Calculated properties

Compound, Space group, Theory, Result
AgSe5Y6, No. 12, r2SCAN, colour CIELAB (L*) 75; colour CIELAB (a*) 2; colour CIELAB (b*) 24; colour CIELAB (C*) 24
CaZr2IrO8, Cmmm, r2SCAN, distance to the next valence band of its spin 0.09 eV
AgN2NaO4, No. 43, r2SCAN, distance to the next valence band 0.00 eV
C4H8CuN4O8, No. 15, r2SCAN+rVV10, elastic constant (C46) 7.1 GPa